PBEsol+DMFT run on tetragonal CrAu2Ni in I-4m2, No. 119 finished: largest local d moment surviving at long times in the paramagnet = 4.134 μ_B, maximum equal-time d-shell moment = 4.252 μ_B
HISS run on rhombohedral Sc3Ag3VSe8 in R-3m, No. 166 finished: calculated band gap = 0.00 eV
DFT-r2SCAN run on orthorhombic Zr2CrRh in Cmmm, No. 65 finished: calculated density = 7.971 g/cc, nearest-neighbor distance averaged over all atoms = 2.804 Å, cell parameter a = 6.566 Å, lattice parameter b = 12.96 Å, unit-cell edge length c = 3.303 Å, Cr-site bond length averaged over the 8 nearest neighbours = 2.837 Å
MACE-MPA-0 (machine-learned potential) run on rhombohedral Nb2W5 in R-3m, No. 166, -2% biaxial strain in the (11-20) plane finished: E(ε) − E(0) = 21.17 meV/atom, mean biaxial stress (tension positive) = -10.60 GPa
DFT-PBEsol run on cubic V6RuCo in Pm-3, No. 200 finished: calculated band gap = 0.00 eV
DFT-PBEsol run on VF3 in Pm-3m finished: elastic constant C12 = 37.52 GPa, elastic constant C44 = 24.24 GPa, highest spin magnetic moment among all atomic sites = 1.854 μ_B, Poisson's ratio (Hill) = 0.318, vL (polycrystal) = 7.665 km s⁻¹, shear sound speed (polycrystalline) = 3.964 km s⁻¹
DFT-r2SCAN run on C6H5NS3 in P21/m, at 1 GPa finished: electron effective mass = 1.59 m₀
DFT-PBEsol run on rhombohedral Mg6S5Se in R3m, No. 160 finished: volume per atom = 23.1 Å^3/atom
DFT (LDA) run on cubic NbCoSi in F-43m, No. 216 finished: electron effective mass = 0.20 m₀
HSE06+BSE run on trigonal CaH2S2 in P-3m1, No. 164, on the lattice of SrH2S2 finished: Eb (lowest direct exciton) = 0.958 eV, energy of the lowest optically active exciton = 4.032 eV, index of refraction at 589 nm (excitons included) = 1.997
DFT-HSE06 run on PtCu5Al4 in P3m1, -3.6% biaxial strain in the (0001) plane, other dimensions held finished: calculated band gap = 0.00 eV
DFT-PBEsol run on orthorhombic BeTl2GeTe4 in Fmm2, No. 42 finished: volume per atom = 27.9 Å^3/atom